When the point defect Oᵢ in zirconium mononitride (ZrN) in Fm-3m, cubic (energetically preferred site, O with 4 Zr and 4 N neighbors) is calculated with DFT (r2SCAN), the shortest O-Zr interatomic distance is 2.03 angstrom, the shortest O-N interatomic distance is 2.28 angstrom and the separation of the oxygen atom from the closest ideal O-neighboring nitrogen lattice site is 1.99 angstrom.